formula & space group & method & remark & result \\
\hline
intermetallic Co2Ni9Zn & P4/mmm & DFT-r2SCAN & - & average net Bader charge per Co atom 0.23 e; average net Bader charge per Ni atom -0.08 e; average net Bader charge per Zn atom 0.30 e \\
C16H23NO8 & P1 & r2SCAN+rVV10 & - & elastic constant C11 18.6 GPa; elastic constant C12 9.1 GPa; elastic constant C13 8.3 GPa; elastic constant C22 24.1 GPa; elastic constant C23 6.9 GPa; elastic constant C33 22.9 GPa \\
Sr3Ga2Si2 & Immm & DFT-r2SCAN & - & gallium electric field gradient (Vzz) 2.73 ×10²¹ V/m²; Ga quadrupolar asymmetry parameter ηQ 0.89; abs(CQ) for Ga 11.3 MHz; highest nuclear quadrupole resonance frequency of gallium 6.35 MHz; silicon electric field gradient (Vzz) -1.60 ×10²¹ V/m²; Si quadrupolar asymmetry parameter ηQ 0.91 \\
RuSbO4 & I4_1md & DFT-r2SCAN & - & total magnetic moment per atom 0.00 μB/atom \\
intermetallic Mg2VNi3Bi3 & Cc & DFT-r2SCAN & - & minimum vanadium–nickel bond distance d_min 2.49 Å; minimum nickel–bismuth bond distance d_min 2.59 Å; minimum magnesium–nickel bond distance d_min 2.68 Å \\
intermetallic NbFeNiRh & Pmmm & DFT-r2SCAN & - & optical dielectric constant (real part, 633 nm) 8.5; ε2 at 633 nm 50 \\
intermetallic Mg2PtAu6 & C2/m & DFT-r2SCAN & metallic, and in good metals electrons carry most of the heat & bulk modulus divided by modulus of rigidity 3.89; longitudinal acoustic velocity 3.45 km s⁻¹; transverse sound velocity 1.51 km s⁻¹; Debye sound velocity vD 1.70 km s⁻¹; ΘD 197 K; minimum lattice thermal conductivity 0.54 W/mK \\
lanthanum copper scandium selenide (La2CuScSe5) & Cmc2_1 & DFT-r2SCAN & - & average Bader volume of La 21.5 Å³; average Bader volume of Cu 14.1 Å³; average Bader volume of Sc 10.9 Å³; average Bader volume of Se 29.6 Å³ \\